First-principles data

r2SCAN + spin-orbit coupling run on Sr3GeN3 (space group R-3, No. 148) (remark: The undoped crystal's own electrons and holes change the coefficient by 10 μV/K or more up to 10¹⁹ per cm³ at 600 K and up to 10²⁰ at 900 K, and the second set's often at heavier doping and lower temperature too. Those values, of which some even have their sign reversed, hang on the gap, and on giving electrons and holes the same relaxation time. r2SCAN usually makes a gap too narrow. HSE06 gives these bands a gap of 0.79 eV) finished: undoped Seebeck coefficient with scattering by density of states (300 K) = -472 μV/K, undoped Seebeck coefficient with scattering by density of states (600 K) = -296 μV/K, undoped Seebeck coefficient with scattering by density of states (900 K) = -221 μV/K
r2SCAN + spin-orbit coupling run on Sr8Cu3In4N5 (space group Immm, No. 71) (remark: The undoped crystal's own electrons and holes change the coefficient by 10 μV/K or more up to 10²⁰ per cm³ at 300 K, up to 10²⁰ at 600 K and up to 10²¹ at 900 K, and the second set's often at heavier doping and lower temperature too. Those values, of which some even have their sign reversed, hang on the overlap, and on giving electrons and holes the same relaxation time. r2SCAN can close a real gap) finished: undoped Seebeck coefficient with scattering by density of states (300 K) = -64 μV/K, undoped Seebeck coefficient with scattering by density of states (600 K) = -48 μV/K, undoped Seebeck coefficient with scattering by density of states (900 K) = -24 μV/K
r2SCAN + spin-orbit coupling run on BaAu2SnSe3S (space group P1, No. 1) (remark: The undoped crystal's own electrons and holes change the coefficient by 10 μV/K or more up to 10¹⁸ per cm³ at 900 K, and the second set's often at heavier doping and lower temperature too. Those values hang on the gap, and on giving electrons and holes the same relaxation time. r2SCAN usually makes a gap too narrow. HSE06 gives these bands a gap of 1.29 eV) finished: undoped Seebeck coefficient with scattering by density of states (600 K) = -53 μV/K, undoped Seebeck coefficient with scattering by density of states (900 K) = 168 μV/K
r2SCAN + spin-orbit coupling run on Y3SbO3 (space group C2/m) (remark: The undoped crystal's own electrons and holes change the coefficient by 10 μV/K or more up to 10¹⁸ per cm³ at 600 K and up to 10¹⁹ at 900 K, and the second set's often at heavier doping and lower temperature too. Those values hang on the gap, and on giving electrons and holes the same relaxation time. r2SCAN usually makes a gap too narrow. HSE06 gives these bands a gap of 0.95 eV) finished: undoped Seebeck coefficient with scattering by density of states (600 K) = 625 μV/K, undoped Seebeck coefficient with scattering by density of states (900 K) = 445 μV/K